Simulation summary

tetragonal barium gold oxide (BaAu2O4) in No. 88, O vacancy
functional: r2SCAN with HSE06 band edges
(0/-1) defect level above the top of the valence band: 2.24 eV
(0/-1) defect level below the bottom of the conduction band: 0.86 eV
(-1/-2) defect level above the top of the valence band: 2.85 eV
(-1/-2) defect level below the bottom of the conduction band: 0.25 eV

MgCd4Se5 in I-4, Se on Cd's site
functional: r2SCAN+rVV10 with HSE06 band edges
(-1/-2) defect level above the top of the valence band: 1.76 eV
(-1/-2) defect level below the bottom of the conduction band: 0.18 eV